{"compound": "4H-carborundum", "system": "Mg_{Si}-Mg_{Si} complex, 4H polytype, charge +1, spin 5/2, on the hexagonal site of Si and the quasi-cubic site of Si, about Cs symmetry, nucleus: C with 3 Si at 1.84 to 1.86 Å and 1 Mg at 2.11 Å, 3.46 Å from the atom with the most spin, mean of 2 alike", "method": "HSE06", "carbon-13 contact hyperfine coupling [MHz]": 7.80, "¹³C anisotropic hyperfine parameter b (A∥ = a + 2b) [MHz]": 8.69, "net unpaired spin inside the atomic Voronoi polyhedron [electrons]": 0.463, "PAW-sphere s spin population of the atom [electrons]": 0.013, "local p-channel spin population (PAW-sphere projection) [electrons]": 0.253}
{"compound": "C", "space_group": "Fd-3m", "system": "Re on C's site, charge 0, spin 1/2, about D2d symmetry, nucleus: C with 3 C at 1.51 Å and 1 Re at 1.85 Å, 1.85 Å from the atom with the most spin, mean of 4 alike", "method": "PBEsol on HSE06 geometries", "carbon-13 contact hyperfine coupling [MHz]": -11.1, "¹³C anisotropic hyperfine parameter b (A∥ = a + 2b) [MHz]": 0.81, "net unpaired spin inside the atomic Voronoi polyhedron [electrons]": 0.023}